DFT results

| Crystal | Symmetry | Case | Theory | Remark | Result |
|---|---|---|---|---|---|
| monoclinic zirconium oxide | - | Nb replacing Zr, net spin 0 μB at charge +1 and 1 μB at charge 0 | r2SCAN | such values missed their lab check | Franck–Condon shift d_FC in charge state +1, from the geometry of charge state 0 0.80 eV; electron–phonon coupling strength (Huang–Rhys factor) in charge state +1, from the geometry of charge state 0 12; effective harmonic phonon energy of the q = +1 potential energy curve in the +1/0 configuration coordinate diagram 57 meV; Franck–Condon shift d_FC in charge state 0, from the geometry of charge state +1 0.75 eV; electron–phonon coupling strength (Huang–Rhys factor) in charge state 0, from the geometry of charge state +1 12; effective harmonic phonon energy of the q = 0 potential energy curve in the +1/0 configuration coordinate diagram 54 meV |
| OH-terminated α-cristobalite SiO₂(101) with 4.9 single Si-OH groups per nm² | - | band of the symmetric C-H stretch of CH3 bonded to N (mixed with the C-H stretch of CH3 bonded to N; 6 modes per cell) at the reacting site after the step Hf-O-H* + Hf(NMe2)4 → Hf-O-Hf(NMe2)3* + HNMe2 (earlier: HfCl4 binds at O-H and loses Cl as HCl, then H2O replaces the grafted group's Cl with OH, releasing HCl (three times)), 1.6 nm² cell | r2SCAN+rVV10 | not checked against measurements; the product may have lower forms | absolute IR intensity A per cell (E-field perpendicular to the surface) 190 km/mol |
| aqueous Zr-O scission with HF as the etching species (Zr(OH)₃-OZr(OH)₃ cluster for ZrO₂) | - | 1 further explicit water, etchant at 1 mol/L, a path on which the metal first binds the new group | ωB97M-V/SMD//B3LYP-D4 | this method missed its lab check; the change with temperature is unreliable; rough, as its top isn't a saddle; the metal has fewer neighbors than in many solids, so may react far more easily than its film; the metal may hold too few waters; ωB97M-V's barriers on metals are below measured ones; forms with a further bridge, which can be much lower, were left out | effective activation Gibbs energy at 80 °C (maximum rise above the lowest preceding minimum, reactants included) 56.4 kJ mol⁻¹; per-bond log10 TST rate (rate in s⁻¹) for 1 M etchant at T = 80 °C 4.5 |
| F adatom on the Al-terminated Al₃Ti(110) surface | - | the most weakly bound atom of an adsorbed layer of 5.7 F atoms/nm² (4 per cell), with the others left on the surface, most stable site | rev-vdW-DF2 | - | F vibrational frequency (lowest of three modes, frozen lattice) 193 cm-1; F local vibrational mode (LVM) frequency, middle of three, host frozen 277 cm-1; wavenumber ν̃ of the highest of three localised fluorine vibrations in a static lattice 392 cm-1 |
| adsorbate-free W(110) | - | band of the antisymmetric N-C stretch of CH3 bonded to N (mixed with the rock of CH3 bonded to N; the higher in wavenumber of 2 such; one mode per cell) at the reacting site after the step SiMe3(NMe2) → SiMe3* + NMe2*, 1.1 nm² cell | r2SCAN+rVV10 | not checked against measurements; the product may have lower forms | absolute IR intensity A per cell (E-field perpendicular to the surface) 0.0 km/mol |
| clean α-Al₂O₃(0001) surface | - | ordered monolayer of the carboxylic acid C12H25NO2 (R-COOH → RCOO* + H*, R = 11-aminoundecyl, H* on a surface anion), 2.56 molecules per nm², 1 per cell | rev-vdW-DF2 | not checked against measurements | monolayer formation energy per molecule from the uncoated substrate and the vapor (negative values favorable) -3.06 eV; reaction energy per unit area relative to the uncoated surface and gas-phase molecules (negative = favorable) -7.8 eV/nm² |
| Ga₂O₃ with an amorphous structure | - | O atom (bonded to 3 Ga; 3.00 Å from the defect) at an O vacancy (charge 0; the missing O was bonded to 3 Ga; nearest metals Ga at 1.6 Å, Ga at 1.7 Å, Ga at 1.8 Å, Ga at 3.2 Å and Ga at 3.4 Å) | r2SCAN | not checked against measurements; a learned potential made the glass; with the core hole its sign may differ | initial-state O 1s core-level binding energy shift relative to the O average in the defect-free film 0.18 eV; defect-induced initial-state shift in the O 1s binding energy of the same atom -0.02 eV |
| nickel monosilicide (NiSi) | Pnma | As-N pair (As on Si's site and N off-centre on a vacant Ni site), MnP type structure, 96-site supercell | PBEsol on rescaled r2SCAN geometries | not checked against measurements; may include binding to the vacancy beside N; the interaction reaches far, so further shells and periodic images may matter; only an order of magnitude, with no vibrational entropy | base-10 logarithm of the mass-action constant for pair formation at 100 °C (dilute solution, concentrations per host atom) 4.1; base-10 logarithm of the mass-action constant for pair formation at 400 °C (dilute solution, concentrations per host atom) 2.6 |
| SF₄ adsorbate on a bare m-HfO₂(1̄11) slab | - | coverage 0.76 per nm², reacted: split into SF3 (on Hf and O) and F (on Hf), 1 S-F bond opened | RPBE-D3//r2SCAN+rVV10 | not checked against measurements; other products may be lower | reactive adsorption energy E_ads vs. gas-phase adsorbate (more negative = stronger binding) -2.17 eV |
| BAs (F-43m) with 6.25% of the B atoms replaced by Zn (2.3×10²¹ cm⁻³) | - | periodic array of neutral dopants, at the undoped r2SCAN lattice, no spin-orbit coupling | HSE06 on r2SCAN geometries | not checked against measurements | dopant-induced VB edge shift (host-core reference) 0.474 eV; remaining spectral weight at the top of the valence band 82 %; Zn character at the top of the valence band 7.1 %; E_C(doped) − E_C(undoped) with the host cores aligned 0.155 eV; CBM spectral weight 95 %; Zn character at the bottom of the conduction band 3.4 % |
| an N vacancy near the interface of Al2O3 on Al0.25Ga0.75N(0001) | - | 3.5 Å into the Al0.25Ga0.75N from interface 2, the N face, (000-1), of Al0.25Ga0.75N against Al2O3, at a site bonded to 4 Ga | HISS | one site in one model; the same calculation in HSE06 missed its lab check | disproportionation energy U_eff for 2 D^q → D^(q+1) + D^(q−1), q = +1 2.51 eV; disproportionation energy U_eff for 2 D^q → D^(q+1) + D^(q−1), q = 0 -0.08 eV |
| hydroxyl-covered wurtzite-type ZnO(0001) bearing 5.6 bridge-bonded OH groups per square nanometer | - | O atom (in C9H21O3Ti; bonded to C and Ti, and to Zn of the surface) of the adsorbed product of the step O-H* + Ti(OiPr)4 → O-Ti(OiPr)3* + iPrOH, coverage 0.92 per nm² | r2SCAN on r2SCAN+rVV10 geometries | the slab has an unscreened polarization field; the product may have lower forms | O Bader charge (ground state) -1.21 e; Q_Bader of O (final state, incl. core-hole charge) -0.73 e; Bader electrons gained by the adsorbate upon core-hole creation (overestimates the charge transfer) 0.22 |
| amorphous In-Ga-Zn oxide (In:Ga:Zn = 1:2:1) | - | Ga atom (bonded to 5 O at 1.88 to 2.01 Å), defect-free, quenched sample 8 | r2SCAN | such values missed their lab check; a learned potential made the glass; the sign means little, as η is near 1 | C_Q (e²qQ/h) of ⁷¹Ga 10.1 MHz; asymmetry parameter of the nuclear quadrupole interaction 0.91 |
| OH adsorption on TiN(111) carrying a complete F overlayer in the positions of the next N plane | - | coverage 1.08 per nm², intact | RPBE | an idealized termination; at best metastable, as a reacted form is lower in r2SCAN+rVV10; a bond of the surface opens | shortest bond from adsorbate O to surface Ti 2.13 Å |
| unpassivated germanium (100) in the p(2×2) tilted-dimer structure | - | C atom (bonded to 3 H and C; 3.1 Å above the adsorbate-free surface's top heavy atom) of intact adsorbed AlEt3, coverage 0.78 per nm² | PBEsol ΔSCF on r2SCAN+rVV10 geometries | not checked against measurements; at best metastable, as a reacted form is lower | C 1s core-level shift with respect to C bound to 3 H and one C in gas-phase triethylaluminum -1.52 eV |
| the reaction Ni(Me-amd)2* → Ni(CH3NC(CH3)NCH2)(Me-amd)* + H* on Al-terminated Ni2Al3(10-11) | - | Me-amd: N,N'-dimethylacetamidinate | harmonic transition-state theory on RPBE//rev-vdW-DF2 | the barrier may be too low, as DFT didn't follow the whole path | log10(k_f/s⁻¹) at 200 °C 0.7; log10(k_f/s⁻¹) at 300 °C 2.9; log10(k_f/s⁻¹) at 400 °C 4.5; log10 of the reverse rate coefficient in s⁻¹ per surface site at 300 °C, for unit coverages of the reacting species -2.0; log10 of the fraction of gas-phase collisions with the surface that lead to reaction at 300 °C 0.0 |
| indium zinc oxide (amorphous, 2 In per 1 Zn) | - | In atom (bonded to 5 O at 2.05 to 2.34 Å), defect-free, quenched sample 8 | HSE06 on r2SCAN geometries | such values missed their lab check, which had only other elements; a learned potential made the glass | ¹¹⁵In NQCC (C_Q) -260 MHz |
| abstraction TaI₅(g) + SiCl₃(g) → TaI₄(g) + SiCl₃I(g) | - | - | ωB97X-D3(BJ) | - | molar reaction entropy Δ_rS at T = 298 K and p = 1 bar 1.2 J/(mol K) |
| the reaction Ru(EtCp)* + H* → Ru* + EtCpH* on Ru(10-15) | - | EtCpH: 1-ethylcyclopentadiene | harmonic transition-state theory on RPBE//rev-vdW-DF2 | an adsorbate's ring lies on the surface, and has nearly left its metal; the saddle is only one stage's, and another may be higher; DFT didn't follow the whole path | log10 of the forward rate constant in site⁻¹ s⁻¹ at 200 °C and unit coverages -4.5; log10 of the forward rate constant in site⁻¹ s⁻¹ at 300 °C and unit coverages -1.3; log10 of the forward rate constant in site⁻¹ s⁻¹ at 400 °C and unit coverages 1.0 |
| the gas-phase protolysis Ti(CH3O)3I + CH3OH → Ti(CH3O)4 + HI | - | - | ωB97X-D3(BJ) | - | d(Ti–O) of the new bond in the first product 1.80 Å; Mayer's bond order for the new titanium-oxygen bond in the first-listed product 0.97; Hirshfeld charge q(Ti) in the first product 0.67 e; H-I distance (new bond, second product) 1.61 Å; second-product Mayer bond order for the newly created H–I bond 0.99 |
| bare zinc-blende ZnS(110) | - | O atom (bonded to C, and to Zn of the surface; accepting an H bond from O) of intact adsorbed acetylacetone (enol), coverage 0.82 per nm² | r2SCAN ΔSCF on r2SCAN+rVV10 geometries | not checked against measurements | initial-state part of the O 1s shift (relative to O bonded to C in gaseous Hacac) 2.03 eV |
| InGaZnO₄ quenched into the amorphous state at 3 K ps⁻¹ | - | O atom (bonded to 2 In and 1 Ga; 2.71 Å from the defect) at an O vacancy with one H 3.6 Å away (charge -1; as H on metal; the missing O was bonded to 2 In and 1 Zn; the metals nearest to the vacant site are Zn at 1.4 Å, Ga at 1.5 Å, In at 2.4 Å, Zn at 2.9 Å and Zn at 3.5 Å) | LAK on r2SCAN geometries | such values missed their lab check; a learned potential made the glass; metals trap two of the electrons, and in HSE06 such forms are almost never as stable as charge +1 | NQCC C_Q for ¹⁷O 5.39 MHz |
| H elimination from adsorbed Si₃H₈ to adsorbed SiH₃SiH₂SiH₂ on Si-terminated IrSi(011) (lattice axes b < a < c) carrying 5.1 F/nm² | - | 1.57 nm² cell | optB88-vdW//rev-vdW-DF2 | the same calculation in rev-vdW-DF2 missed its lab check on clean surfaces' barriers | reverse activation barrier from the separately adsorbed products 1.36 eV |
| gas-phase dissociative ionization e⁻ + ScCp2(SH) → ScCp(SH)⁺ + Cp + 2 e⁻ | - | - | r2SCAN-D4//ωB97X-D3(BJ) | not checked against measurements | 0 K thermochemical threshold energy 10.11 eV |